{"compound": "Co2Sn3", "space_group": "#194", "method": "MS-PBEl", "electronic DOS in a window of about ±0.4 eV centered on the Fermi energy [states/eV per atom]": 0.758}
{"compound": "Ti4TaRu", "space_group": "#12", "system": "Hf replacing Ti (Hf_Ti) (next to 1 Ru), 1 in 24", "method": "DFT-PBEsol", "electronic DOS in a window of about ±0.4 eV centered on the Fermi energy [states/eV per atom]": 1.191}
{"compound": "SnPtS2Te2", "space_group": "P3m1", "system": "Ga substituting for Sn, 25% Ga", "method": "DFT (LDA)", "electronic DOS in a window of about ±0.4 eV centered on the Fermi energy [states/eV per atom]": 0.249}
{"compound": "NiAu7", "space_group": "Fm-3m", "system": "neutral Ni vacancy, 32-atom cell", "method": "rMS-RPBEl", "remark": "doubtful: the average over energy may be far from the value at the Fermi level itself, and can even change the other way", "electronic DOS in a window of about ±0.4 eV centered on the Fermi energy [states/eV per atom]": 0.522}
{"compound": "SnSi3CGe3", "space_group": "Pmm2", "system": "neutral Ge-on-Sn antisite, 32-atom cell", "method": "GFN1-xTB (tight binding)", "electronic DOS in a window of about ±0.4 eV centered on the Fermi energy [states/eV per atom]": 0.131}
{"compound": "Hf2Ta2TeSe", "space_group": "#74", "method": "r2SCAN+D3(BJ)", "electronic DOS in a window of about ±0.4 eV centered on the Fermi energy [states/eV per atom]": 0.553, "formation energy referenced to the P4/nmm phases of HfTaSe and HfTaTe [meV per atom]": 3.821}
{"compound": "HfIrGe", "space_group": "#62", "method": "DFT (LDA)", "electronic DOS in a window of about ±0.4 eV centered on the Fermi energy [states/eV per atom]": 0.534}
{"compound": "Ba3Pd7In2", "space_group": "C2/m", "method": "AM05", "electronic DOS in a window of about ±0.4 eV centered on the Fermi energy [states/eV per atom]": 0.434}